At the GGA-PBEsol level, Hf₂Zr₃NbN₆ (P6̄m2) shows a computed E_gap of 0.00 eV.

According to HSE, ordered Ge₀.₅Si₀.₅C (R3m) (under 15 GPa pressure) has a computed E_gap of 0.97 eV.